Computed values

1. Ag4AuIn (C2/m): DFT (r2SCAN) DOS at the Fermi level 0.28 per eV per atom